{"compound": "Sc11VAs4P4", "space_group": "P4/m", "method": "GGA-PBE", "net magnetization [Bohr magnetons per atom]": 0.09}
{"compound": "Co3 Fe1", "space_group": "Cmmm, orthorhombic", "system": "biaxially strained by +2.4% in the (001) plane", "method": "LDA", "net magnetization [Bohr magnetons per atom]": 1.55}